First-principles data

formula & symmetry & system & theory & remark & result \\
\hline
monoclinic HfO$_2$ & P2$_1$/c & hydrogen–niobium complex (H$_{i}$–Nb$_{Hf}$), minimum-energy configuration at every charge state & DFT (r2SCAN) & the supercell may bias an open shell's anisotropy; not checked against measurements & slope of the formation energy with tensile biaxial strain in the (001) plane (charge +1, Fermi level at the valence band top) -10 meV/%; slope of the formation energy with tensile strain under uniaxial stress along [100] (charge +1, Fermi level at the valence band top) 22 meV/% \\
Cu2O & Pn-3m & Zn on Cu's site next to interstitial H, in its lowest form at each charge & DFT (r2SCAN) & the supercell may bias an open shell's anisotropy; not checked against measurements & slope of the formation energy with tensile biaxial strain in the (001) plane (charge -1, Fermi level at the valence band top, minimum over orientations) -25 meV/%; slope of the formation energy with tensile biaxial strain in the (001) plane (charge -1, Fermi level at the valence band top, maximum over orientations) 38 meV/%; slope of the formation energy with tensile strain under uniaxial stress along [110] (charge -1, Fermi level at the valence band top, minimum over orientations) -21 meV/%; slope of the formation energy with tensile strain under uniaxial stress along [110] (charge -1, Fermi level at the valence band top, maximum over orientations) 30 meV/% \\
bixbyite In$_2$O$_3$ & - & nitrogen–hafnium complex (NO–HfIn), minimum-energy configuration at every charge state & DFT (r2SCAN) & the pair may not be bound; the supercell may bias an open shell's anisotropy; not checked against measurements & slope of the formation energy with tensile biaxial strain in the (001) plane (charge +1, Fermi level at the valence band top, minimum over orientations) -39 meV/%; slope of the formation energy with tensile biaxial strain in the (001) plane (charge +1, Fermi level at the valence band top, maximum over orientations) -1 meV/%; slope of the formation energy with tensile strain under uniaxial stress along [110] (charge +1, Fermi level at the valence band top, minimum over orientations) -23 meV/%; slope of the formation energy with tensile strain under uniaxial stress along [110] (charge +1, Fermi level at the valence band top, maximum over orientations) 2 meV/% \\
sinoite (Si$_2$N$_2$O) & - & phosphorus–carbon complex (PSi–CN), minimum-energy configuration at every charge state & hybrid DFT (HSE06) & the supercell may bias an open shell's anisotropy; not checked against measurements & slope of the formation energy with tensile biaxial strain in the (001) plane (charge +1, Fermi level at the valence band top) 58 meV/%; slope of the formation energy with tensile strain under uniaxial stress along [100] (charge +1, Fermi level at the valence band top) 52 meV/% \\
monoclinic ZrO$_2$ & P2$_1$/c & titanium–fluorine complex (TiZr–FO), minimum-energy configuration at every charge state & DD-r2SCAN & the supercell may bias an open shell's anisotropy; not checked against measurements & slope of the formation energy with tensile biaxial strain in the (001) plane (charge 0) 42 meV/%; slope of the formation energy with tensile strain under uniaxial stress along [100] (charge 0) 9 meV/% \\
rutile GeO$_2$ & - & rhodium substituting for germanium (RhGe), minimum-energy configuration at every charge state & DFT (r2SCAN) & the supercell may bias an open shell's anisotropy; not checked against measurements & slope of the formation energy with tensile biaxial strain in the (001) plane (charge 0) -22 meV/%; slope of the formation energy with tensile strain under uniaxial stress along [100] (charge 0) -6 meV/% \\
α-Al$_2$O$_3$ & R$\bar{3}$c & rhodium interstitial (Rh$_{i}$), minimum-energy configuration at every charge state & DFT (r2SCAN) & the supercell may bias an open shell's anisotropy; not checked against measurements & slope of the formation energy with tensile biaxial strain in the (001) plane (charge +1, Fermi level at the valence band top) -282 meV/%; slope of the formation energy with tensile strain under uniaxial stress along [100] (charge +1, Fermi level at the valence band top) -100 meV/% \\
hafnon (HfSiO$_4$) & - & hydrogen–titanium complex (H$_{i}$–Ti$_{Hf}$), minimum-energy configuration at every charge state & DD-r2SCAN & the pair may not be bound; the supercell may bias an open shell's anisotropy; not checked against measurements & slope of the formation energy with tensile biaxial strain in the (001) plane (charge -2, Fermi level at the valence band top) 43 meV/%; slope of the formation energy with tensile strain under uniaxial stress along [100] (charge -2, Fermi level at the valence band top, minimum over orientations) -6 meV/%; slope of the formation energy with tensile strain under uniaxial stress along [100] (charge -2, Fermi level at the valence band top, maximum over orientations) 47 meV/% \\
ordered Hf$_{0.5}$Zr$_{0.5}$O$_2$ & Pc & tungsten–magnesium complex (WHf–MgHf), ordered alloy, ground-state structure in each charge state & DFT (r2SCAN) & the supercell may bias an open shell's anisotropy; not checked against measurements & slope of the formation energy with tensile biaxial strain in the (001) plane (charge -2, Fermi level at the valence band top) 28 meV/%; slope of the formation energy with tensile strain under uniaxial stress along [100] (charge -2, Fermi level at the valence band top) 54 meV/% \\
beta-Ga2O3 & C2/m & Be on Ga's site next to Fe on Ga's site, in its lowest form at each charge & DFT (r2SCAN) & the supercell may bias an open shell's anisotropy; not checked against measurements & slope of the formation energy with tensile biaxial strain in the (001) plane (charge +1, Fermi level at the valence band top) 239 meV/%; slope of the formation energy with tensile strain under uniaxial stress along [100] (charge +1, Fermi level at the valence band top) 63 meV/% \\
rhombohedral AlLaO$_3$ & - & strontium–hafnium complex (SrLa–HfAl), minimum-energy configuration at every charge state & HSEsol & rough, as the host's stress is far from linear; the supercell may bias an open shell's anisotropy; not checked against measurements & slope of the formation energy with tensile biaxial strain in the (001) plane (charge +2, Fermi level at the valence band top) -383 meV/%; slope of the formation energy with tensile strain under uniaxial stress along [100] (charge +2, Fermi level at the valence band top, minimum over orientations) -126 meV/%; slope of the formation energy with tensile strain under uniaxial stress along [100] (charge +2, Fermi level at the valence band top, maximum over orientations) -34 meV/% \\
alpha-quartz SiO2 & P3221 & Ga on Si's site next to interstitial K, in its lowest form at each charge & hybrid DFT (HSE06) & the supercell may bias an open shell's anisotropy; depends on the cell's size; not checked against measurements & slope of the formation energy with tensile biaxial strain in the (001) plane (charge +1, Fermi level at the valence band top) -179 meV/%; slope of the formation energy with tensile strain under uniaxial stress along [100] (charge +1, Fermi level at the valence band top, minimum over orientations) -118 meV/%; slope of the formation energy with tensile strain under uniaxial stress along [100] (charge +1, Fermi level at the valence band top, maximum over orientations) -32 meV/% \\
C-type Y$_2$O$_3$ & - & oxygen–zirconium complex (O$_{i}$–Zr$_{Y}$), minimum-energy configuration at every charge state & DFT (r2SCAN) & the supercell may bias an open shell's anisotropy; unreliable, as a carrier is only weakly bound; not checked against measurements & slope of the formation energy with tensile biaxial strain in the (001) plane (charge -2, Fermi level at the valence band top, minimum over orientations) -48 meV/%; slope of the formation energy with tensile biaxial strain in the (001) plane (charge -2, Fermi level at the valence band top, maximum over orientations) -37 meV/%; slope of the formation energy with tensile strain under uniaxial stress along [110] (charge -2, Fermi level at the valence band top, minimum over orientations) -44 meV/%; slope of the formation energy with tensile strain under uniaxial stress along [110] (charge -2, Fermi level at the valence band top, maximum over orientations) 14 meV/% \\